When ordered Cd0.5Zn0.5SnO3 (R3) is calculated with PBE (remark: doubtful: it includes the strain energy of another functional's geometry), the formation energy is -1.4 eV per atom.

When a sheet of Sn1 Ta1 Te4 is calculated with PBE (remark: doubtful: it includes the strain energy of another functional's geometry), the formation energy is -0.2 eV per atom.

When Ba3 Mg1 O12 Sn4 (Pmm2) is calculated with PBEsol, the formation energy is -2.2 eV per atom.

When Cs2Mg5Sn3 (I4/mmm) is calculated with PBEsol, the formation energy is -0.3 eV per atom.

When Al1 B1 N2 (P-62m) is calculated with LDA (remark: doubtful: it includes the strain energy of another functional's geometry), the formation energy is -1.2 eV per atom.

When manganese gallium selenide (I-42m) is calculated with PBE (remark: not the ground state), the formation energy is -0.6 eV per atom.

We ran PBE on Au1 In1 O2 (P63/mmc) and found that its formation energy is -0.9 eV per atom.

When a sheet of arsenic tritelluride is calculated with PBEsol (remark: doubtful: it includes the strain energy of another functional's geometry), the formation energy is 0.1 eV per atom.